First-principles data

| compound | symmetry | system | method | remark | result | observed |
|---|---|---|---|---|---|---|
| Pt₅Ir | C2/m | at p = 12 GPa | HSE12 | - | electronic density of states near the Fermi level (within about 0.2 eV) 0.818 states/eV per atom | - |
| Cd₃N₂ (cadmium nitride) | R3̄c | - | vdW-DF-cx | - | atomic volume 16 Å³ per atom | - |
| Nb5Ge3 | I4/mcm | +1% biaxial strain in the (100) plane, other dimensions held | HSE12s | - | theoretical energy band gap 0.0 eV | unstrained Nb5Ge3 (I4/mcm): band gap = 0 eV (a metal, no gap) |
| TaP | I41md | - | r2SCAN | doubtful: two programs disagree under PBEsol | 589 nm extinction coefficient 2.281 | - |
| Ru₆Ge₂Si | P6̄2m | - | PET-OMat-S (machine-learned potential) | - | C44 97.75 GPa; isotropic Poisson ratio (VRH) 0.365; polycrystalline longitudinal sound velocity 5.614 km s⁻¹; transverse sound velocity v_t of the polycrystalline aggregate 2.584 km s⁻¹; Debye characteristic temperature from elastic data 361.6 K | - |
| HfTi4N5 | I4/mmm | +2.25% uniaxial strain along [110] | PBEsol | - | atomic volume 10 Å³ per atom | - |
| Ag₆CaSi₂ | P4/mmm | - | SCAN+rVV10 | - | atomic volume 18 Å³ per atom | - |
| Mo₂V₇ | C2/m | ε_biax = +2.25% in the (100) plane | PBEsol | - | atomic volume 14 Å³ per atom | - |
| C₆H₈B₂Te₄ | P1̄ | - | r2SCAN+rVV10 | - | effective mass of electrons 1.73 m_e | - |
| Si₅Ge₆C | P3m1 | ε = +1.5% along [0001], all other strain components zero | SOGGA11-X | doubtful | theoretical direct gap E_g,dir 1.023 eV | - |
| C₂₆H₈Br₂F₁₄N₂O₄ | P1̄ | at p = 2 GPa | PBE0 | - | theoretical direct gap E_g,dir 3.198 eV | - |
| Al₈Ni₄CoTi | P2/m | - | r2SCAN | - | atomic volume 14 Å³ per atom | - |
| Al₄FeMn₃ | P4/mmm | -4.5% strain applied along the [001] axis | LDA | - | elastic strain energy 6.877 meV/atom; σ_uniaxial (tensile > 0) -2.517 GPa | - |
| Fe₃B₂ | P4/mbm | at p = 3 GPa | PBEsol | - | magnetic moment per atom 1.0 μB per atom | - |
| ordered PbHf₀.₅Ti₀.₅O₃ | P4/mmm | - | HSE06 | - | theoretical direct gap E_g,dir 2.867 eV | - |
| In₄Au₅AgSb₄ | P1̄ | - | r2SCAN | - | a-axis length 6.863 angstrom; lattice parameter b 6.875 angstrom; cell parameter along the c axis 8.233 angstrom; crystal density 10.02 g/cm^3; mean NN distance 2.751 angstrom; shortest In–X distance (X in the first shell) 2.770 angstrom | - |